DFT results

Crystal  Symmetry  Case  Functional  Remark  Surface energy [J/m2]
(114) K2HfO3 surface  Immm, #71  -  r²SCAN+rVV10  -  0.49
(100) rocksalt YSb surface  -  -  r²SCAN+rVV10  -  0.75
(111) NaGdAu14Se16 surface  C2/m, #12  -  r²SCAN+rVV10  -  0.61
(010) Cu2SiTe3 surface  Cc, #9  -  r2SCAN meta-GGA  -  0.39
Pb3Hf2O10  Pca21  (120) surface  r2SCAN meta-GGA  -  1.32
InGa3Sb4  P-43m  (331) surface  r²SCAN+rVV10  may be polar  0.76
(22-1) KGd(CO3)2 surface  C2/c, #15  -  r2SCAN meta-GGA  -  0.48
(11-24) LaSeF surface  P63/mmc, #194  -  r2SCAN meta-GGA  -  0.74
(221) Sr2GaMoO5N surface  Cc, #9  -  r2SCAN meta-GGA  -  0.57
(001) Cs2LaNdSe4 surface  P2/m, #10  -  r²SCAN+rVV10  -  0.49
(100) Ru2GaP surface  P21, #4  -  r²SCAN+rVV10  -  2.10
(021) Mo2N3 surface  Cmcm, #63  -  DFT (PBEsol)  -  1.55
(011) CsPt3O6 surface  Cmcm, #63  -  r2SCAN meta-GGA  -  0.49
(10-11) Cs4Rb8Cu12SbO4(AsO4)7 surface  R3m, #160  -  r2SCAN meta-GGA  -  0.37
Pd7In  Fm-3m  (110) surface  DFT-LDA  -  2.02
CaPd5  P6/mmm  (21-30) surface  r2SCAN meta-GGA  -  1.43